Ag3CrH6 (C2/m, monoclinic) by hybrid DFT (HSE06) -> heat of formation 0.22 eV per atom
Sc5AgS8 (F-43m, cubic), +1% equibiaxial strain in (111), other strain components zero by hybrid DFT (HSE06) -> theoretical minimum vertical band gap 2.475 eV, strain energy E_s 2.052 meV atom⁻¹, average in-plane stress (σ_xx + σ_yy)/2 (tensile > 0) 1.620 GPa
C9H6AuClN3PS3 (P-1), at 4 GPa by HISS -> theoretical minimum vertical band gap 4.079 eV, hole effective mass (harmonic mean over directions) 1.382 m_e
Nb3CrN4 (R-3m, rhombohedral), in the Hf3CrN4 lattice by DFT-LDA -> DOS spin polarization near E_F 5.58 %
CdZn2HgS4 (I-4, tetragonal) by PET-MAD-S 1.6 (machine-learned potential) -> B_0 66 GPa
MgAu5Ag2 (I4/mmm, tetragonal) by DFT (PBEsol) (remark: without LO-TO splitting) -> top zone-centre optical mode 231 cm⁻¹
Ca4MgTe5 (R-3m, rhombohedral), pressure: 6 GPa by DFT (r2SCAN) -> hole effective mass (harmonic mean over directions) 0.348 m_e
Pb3CdSeTe3 (Cm) by hybrid DFT (HSE06) -> cell volume per atom 32.1 Å³/atom